Computed values

## Ba2VO4 (I4/mmm)
SevenNet-l3i5 (machine-learned potential) results
G_VRH: 39.28 GPa
E_VRH: 100.8 GPa
single-crystal elastic constant C11: 127.7 GPa
single-crystal elastic constant C12: 59.33 GPa
single-crystal elastic constant C13: 49.50 GPa
single-crystal elastic constant C33: 123.5 GPa